* gas-phase reaction SnMe4 + H2O → SnMe3(OH) + CH4: ωB97M(2)//PBE0-D3(BJ) (remark: not checked against measurements; the barrier from the reactants' complex may be much higher) one-step enthalpic barrier at 298 K, measured from the isolated reactants 145.2 kJ/mol
* gaseous MnI(CO)4⁺, sextet, cation of: tetracarbonyliodomanganese: ωB97X-D3(BJ) (remark: a ground state's spin is unsure) distance between Mn and I 2.494 angstrom, distance from the manganese centre to a ligand carbon atom 2.401 angstrom, smallest carbon–manganese–carbon angle 86 °, maximum C-Mn-C angle 154 °, smallest angle between Mn–C and Mn–I bonds at the same Mn atom 103 °, maximum bond angle θ(C-Mn-I) 105 °
* wurtzite GaN (P63mc), B on Ga's site next to O on N's site, charge +1, atom: N with 1 B at 1.53 Å and 3 Ga at 2.03 Å, 1.5 Å from the defect: HSE06 ΔSCF on r2SCAN geometries (remark: such values missed their lab check) N 1s binding energy shift with respect to the pristine bulk 0.92 eV
* bare tungsten(110), reaction Hf(NMe2)4 → C8H23HfN4* + H* (by C-H scission; Hf(NMe2)4 = tetrakis(dimethylamido)hafnium) at a full inhibitor layer of benzaldehyde (bound by benzaldehyde → C7H5O* + ½ H2; 2.0 per nm²), less one molecule per cell,, 1.48 nm² cell: r2SCAN+rVV10 Bader partial charge on the reacting W atom in the transition-state structure 0.21 e, Bader partial charge on the reacting C atom in the transition-state structure 0.14 e, Bader partial charge on the reacting H atom in the transition-state structure -0.15 e
* OH-terminated amorphous Ta₂O₅ (4.7 OH nm⁻²), reaction C4H9S* + H2O → BuSH + OH* at a full inhibitor layer of butanethiol (bound by BuSH + OH* → C4H9S* + H2O; 3.1 per nm²), 1.27 nm² cell, gas at 10 Pa: transition-state theory on ωB97M-V//r2SCAN+rVV10 (remark: r2SCAN+rVV10 missed its lab check on layers' densities and losses; one patch of a glass that a learned potential made; the slab has a lower form) Arrhenius activation energy of the surface reaction starting from the adsorbed state at 250 °C 0.60 eV, decadic logarithm of the rate coefficient in s⁻¹ for reaction out of the adsorbed state at 250 °C 7.2, log kb (base 10, backward reaction, s⁻¹) at 250 °C 7.2, −kB d ln k_des/d(1/T) of the gaseous product at 250 °C 0.76 eV, log10(k_des/s⁻¹) of the gaseous product at 250 °C 10.9, log10 of the reaction probability per surface collision at 250 °C -1.8
* wurtzite AlN (P63mc), Li on Al's site, in its lowest form at each charge: DD-r2SCAN (remark: not checked against measurements) lowest of the three principal elastic dipole components, charge -2, Fermi level pinned to the VBM (positive = lattice dilation) -8.2 eV, median eigenvalue of Pij for q = -2 and EF = Ev (positive = lattice expansion) 13.8 eV, P1 in the -2 charge state for EF = Ev (elastic dipole principal values ordered P1 ≥ P2 ≥ P3, positive for dilatation of the crystal) 13.8 eV
* amorphous indium zinc oxide (In:Zn = 2:1 in atomic ratio) with interstitial fluorine, at a site where it rests at charge -1 as a fluoride ion, with F bonded to Zn at 2.01 Å, In at 2.24 Å, Fermi level at the conduction band minimum, against ½F2: HSE06 (remark: a learned potential made the glass; not checked against measurements; one site in one model) defect formation energy, q = -1 -3.37 eV
* bare Ru(0001), surface Ru atom (bonded to 9 Ru, and to Ru of the adsorbate; level with the adsorbate-free surface's top heavy atom) beside intact adsorbed RuO4, coverage 0.99 per nm²: RPBE ΔSCF on r2SCAN+rVV10 geometries (remark: its lab check passed, but had no case like this; partly dissociated, with a bond stretched by over 18%; at best metastable, as a reacted form is lower) Ru 3d5/2 core-level binding energy relative to EF (calibrated against one experimental peak) 279.66 eV, XPS chemical shift of Ru 3d5/2 from the substrate component -0.34 eV
* Al(111)/wz-Al₀.₆₇Sc₀.₃₃N(0001)/Al(111) heterostructure under short-circuit conditions, 8 cation planes thick, ordered alloy with zigzag chains of the rarer cation, fcc Al strained to fit the film, abrupt single-domain model, with 1/3 O added for each outermost cation at its top interface: PBEsol with a finer k-mesh on r2SCAN+rVV10 geometries (remark: not checked against measurements; an electrode reconstructed) net energy change on reversing the polarization from down to up -0.21 J m-2
* Al(C₂H₅)₂* + Ti(CH₃)Cl₃* ⟶ Al(C₂H₅)₂Cl* + Ti(CH₃)Cl₂* step at the Al-terminated γ-TiAl (110) slab: harmonic transition-state theory on rev-vdW-DF2 (remark: this method missed its lab check on barriers; a reactant or product has no intact minimum) 300 °C reverse rate constant per site at unit coverages, log10(k/s⁻¹) 9.5
* Heusler ScPd2Sn (Fm-3m), r2SCAN structure: r2SCAN with spin–orbit coupling + Boltzmann transport with a constant relaxation time (remark: the same calculation in r2SCAN missed its lab check on Hall coefficients for a constant mean free path) 295 K ordinary Hall coeff. (low field, − for electrons, + for holes) 3.52 ×10⁻¹⁰ m³/C
* gas-phase dissociative electron attachment e⁻ + PhCF3 → Ph + CF3⁻, parent molecule: trifluoromethylbenzene: ωB97M-V//ωB97X-D3(BJ) (remark: not checked against measurements) thermodynamic threshold (T = 0 K) 2.97 eV
* non-crystalline InGaZnO₄ formed by cooling at 270 kelvin per picosecond, In atom (neighbours O at 2.05, 2.07, 2.17, 2.24 and 2.26 Å; nearest metal Ga at 3.11 Å; 2.27 Å from the defect) at an O vacancy (charge +2; the missing O was bonded to 3 In; nearest metals In at 2.3 Å, In at 2.5 Å, In at 2.7 Å, In at 3.2 Å and Ga at 3.5 Å): r2SCAN (remark: such values missed their lab check, which had only other elements; a learned potential made the glass) ¹¹⁵In NMR quadrupolar coupling parameter C_Q 321 MHz, electric field gradient asymmetry parameter 0.28
* bare Cu(111) versus amorphous SiO2 with 4.1 OH per nm², initial uptake of HfCl4 after the inhibitor methanesulfonic acid (100 Pa; a full layer wherever it stays), precursor at 10 Pa: transition-state theory on rev-vdW-DF2//r2SCAN+rVV10 (no better than guessing on published processes) (remark: this method missed its lab check on sticking probabilities; first steps on ideal surfaces, not a film's selectivity; one patch of a glass that a learned potential made; the limits are for a further step that takes 1 s or no time; the slab has a lower form; this approach missed its lab check on selectivity; uptake on Cu(111) is rough; uptake on SiO2 may be too low) lower limit of the common logarithm of the Cu(111)-to-SiO₂ uptake-rate ratio at 150 °C 9.9, upper bound for the uptake rate on Cu(111) relative to that on SiO₂, as log10, at 150 °C 12.9
* amorphous SiO2 with 4.1 OH per nm², etch step (*O)2SiF2 + H2(g) → (*O)SiHF2 + *OH (H2 breaking the Si-O back bond; once the site has reacted with 1 HF), at the Si that starts bonded to F at 1.57, F at 1.58, O at 1.60 and O at 1.61 Å, whose 1.61 Å bond breaks, 1.45 nm² cell: r2SCAN+rVV10 (remark: one patch of a glass that a learned potential made; one site of one small amorphous model; the surface is metastable, as it has a lower form; charges from the smooth valence density) q_Bader(reacting Si) at the TS 3.21 e, q_Bader(reacting O) at the TS -1.54 e
* gaseous RhH(OAc)2⁻, doublet, anion of: bis(acetato)hydridorhodium: ωB97X-D3(BJ) zero-point vibrational energy 2.984 eV
* bare Cu(111), reaction [C4H9S]* + Hf(NMe2)4 → NMe2* + [C4H9S]Hf(NMe2)3* (Hf(NMe2)4 = tetrakis(dimethylamido)hafnium) at a full inhibitor layer of diethyl sulfide (bound by Et2S → C4H9S* + ½ H2; 2.7 per nm²), less one molecule per cell,, 1.48 nm² cell, gas at 10 Pa: transition-state theory on rev-vdW-DF2//r2SCAN+rVV10 (remark: not checked against measurements; the product can fall back, so it assumes a further step that takes 1 s; with estimated vibrations) log10 of the net rate per site in s⁻¹ at 150 °C, for this reaction in the absence of competing ones -25.3, log10 of the net rate per site in s⁻¹ at 250 °C, for this reaction in the absence of competing ones -24.0, log10 of the net rate per site in s⁻¹ at 350 °C, for this reaction in the absence of competing ones -23.1
* delta-TaN: LAK (remark: not checked against measurements; the lattice has imaginary phonons at 295 K in one or more functionals) resistivity–mean free path product, constant-λ approximation 4.65 ×10⁻¹⁶ Ω m²
* monoclinic ZrO2 (P21/c), interstitial N, charge +2, C1 symmetry, local vibrational mode: the highest of 2: r2SCAN (remark: its lab check passed, but had no case like this) ν_harm(¹⁵N) − ν_harm(¹⁴N) for isotopic substitution of the defect N -23.2 1/cm
* hydroxylated α-Al₂O₃(0001) (15.3 bridging OH/nm²), C atom (in C12H30HfN3; bonded to 3 H and C; one of 6 alike) of the adsorbed product of the step O-H* + Hf(NEt2)4 → O-Hf(NEt2)3* + HNEt2, coverage 0.73 per nm²: HSE06 ΔSCF on r2SCAN+rVV10 geometries (remark: its lab check passed, but had no case like this; the product may have lower forms) C 1s BE (vs. E_vac of the adsorbate-free surface, one-point calibration to experiment) 288.69 eV
* OH-terminated amorphous HfO₂ (6.7 OH nm⁻²), reaction SiH4 → SiH3* + H*, 1.19 nm² cell, gas at 10 Pa: transition-state theory on r2SCAN+rVV10 (remark: this method missed its lab check on sticking probabilities; a higher saddle may lie on the way; one patch of a glass that a learned potential made; other bonds change too; the saddle covers only part of the step; with estimated vibrations) log10 of the forward prefactor in s⁻¹ at 250 °C, with the adsorbed state as the initial state 11.2, decadic logarithm of the rate coefficient in s⁻¹ for reaction out of the adsorbed state at 250 °C 4.5
* Ca:Hf₀.₅Zr₀.₅O₂, monoclinic P21/c, with Ca on 3.12% of cation sites, compensating V_O on 1.56% and uncompensated V_O on 1.56% of O sites, stress-free, one quasi-random Zr16Hf15CaO62 cell: PBEsol (remark: not checked against measurements) energy referenced to the polar Pca21 structure -41.8 meV per formula unit
* In-Ga-Zn oxide (amorphous, 3:1:1 metal atomic ratio), In atom (bonded to 5 O; 2.67 Å from the defect) at an O vacancy holding one H (charge +1; as H on metal; the missing O was bonded to 3 In and 1 Ga; nearest metals Ga at 1.7 Å, In at 2.3 Å, In at 2.6 Å, In at 2.7 Å and In at 3.3 Å): LAK on r2SCAN geometries (remark: such values missed their lab check, which had only other elements; a learned potential made the glass) ¹¹⁵In NMR quadrupolar coupling parameter C_Q -404 MHz
* atomic H adsorbed on GaAs(110), with one OH on each top Ga and one H on each top As, coverage 0.74 per nm², reacted: OH2 (with OH from the surface, unbound): HSE06-D3//r2SCAN+rVV10 (remark: not checked against measurements; the surface is metastable, as it has a lower form; other products may be lower) reactive adsorption energy from the gas (negative if exothermic) -1.50 eV
* fcc Ir (Fm-3m), In on Ir's site: PBEsol (remark: this method missed its lab check) formation energy relative to the unstrained crystal at -1.5% hydrostatic volume strain 163 meV, formation energy relative to the unstrained crystal at +1.5% hydrostatic volume strain -163 meV, formation energy shift under -2% in-plane biaxial strain on (111) 302 meV, formation energy shift under +2% in-plane biaxial strain on (111) -345 meV, formation energy change ΔE_form (uniaxial stress ∥ [100], -1% strain) 44 meV, formation energy change ΔE_form (uniaxial stress ∥ [100], +1% strain) -50 meV
* β-Ga2O3 (C2/m), Ti migration by the vacancy mechanism, path: the lowest for long-range travel along one line, on Ga's site, paired with a vacancy of Ga, charge -2: PBEsol (remark: not checked against measurements) migration barrier 2.50 eV, migration volume (positive if pressure raises the barrier) 3.7 Å3, slope of migration energy vs. tensile biaxial strain in the (001) plane 18 meV/%, strain derivative of the migration barrier for uniaxial stress along [100] (tensile strain positive) 75 meV/%
* amorphous SiO₂ with one OH group per six Si atoms (Si₃₆O₇₅H₆ model), reaction Si-OH + HF → Si-F + H2O of one molecule with one Si-OH bond, at one 1.6 Å bond picked for a low product, with the attacked Si bonded to 4 O, and the leaving O to 1 H and 1 Si at an angle of 118° to the bond, with the molecule beside it, before it reacts: r2SCAN+rVV10 (remark: the glass is a bond-switching model) distance of the departing oxygen atom from the attacked silicon atom 1.61 angstrom, distance from the molecule-derived F to the attacked Si site 3.47 angstrom, distance of the transferred hydrogen atom from the molecule's fluorine atom 0.95 angstrom, r(leaving O···transferred H) 3.82 angstrom
* the gas-phase dissociation GeH2Br2⁺ → GeHBr2 + H⁺: ωB97M-V//ωB97X-D3(BJ) (remark: not checked against measurements) 0 K dissociation energy 6.68 eV
* gas-phase reaction MoOCl4 + SiF(OH)(OSiH3)2 → MoO(OSiF(OSiH3)2)Cl3 + HCl, second reactant: a molecular model of a silanol beside a fluoride; surface modeled: silica: transition-state theory with Eckart tunneling on ωB97M-V//ωB97X-D3(BJ) (remark: not checked against measurements) log10 k_HPL at 100 °C (k in cm³/molecule/s) -18.5, log10 k_HPL at 200 °C (k in cm³/molecule/s) -18.2, log10 k_HPL at 300 °C (k in cm³/molecule/s) -17.9, log10 k_HPL at 400 °C (k in cm³/molecule/s) -17.7
* amorphous In-Ga oxide (In:Ga = 1:1), Ga atom (neighbours O at 1.82, 1.85, 1.88 and 1.94 Å; nearest metal Ga at 2.94 Å; 4.19 Å from the defect) at interstitial H (charge 0; as H on metal; nearest metals Ga at 1.9 Å, Ga at 2.5 Å, In at 2.7 Å, Ga at 2.7 Å and In at 2.7 Å): LAK on r2SCAN geometries (remark: a learned potential made the glass; the isotropic part lacks core polarization; this form is never the stable one in HSE06) a_iso for ⁶⁹Ga 46.6 MHz, smallest-magnitude principal value of the ⁶⁹Ga hyperfine tensor 43.2 MHz, intermediate-magnitude principal component of the gallium-69 hyperfine interaction 43.4 MHz, principal value of A(⁶⁹Ga) with the largest magnitude 53.1 MHz
* SiCl(CH₃)₂* dissociation into SiClCH₃* and CH₃* on Co(0001): optB88-vdW//rev-vdW-DF2 (remark: the same calculation in rev-vdW-DF2 missed its lab check) ETS − EIS, with the adsorbed reactant as initial state 0.63 eV
* gas-phase CH₄ activation by RhCl(PF₃)₂ through oxidative addition to yield RhH(CH₃)Cl(PF₃)₂: r2SCAN-D4//ωB97X-D3(BJ) (remark: the same calculation in ωB97M-V missed its lab check on transition metals' reaction enthalpies) enthalpy of reaction at 298 K 28.4 kJ/mol